MACE-MPA-0 (machine-learned potential) gives Na2ZrO3 (space group Cmmm) an average volume per atom of 13.5 Å3/atom. OFR2 predicts that ZnPdY₄ (space group No. 123) has an average volume per atom of 25.4 Å3/atom.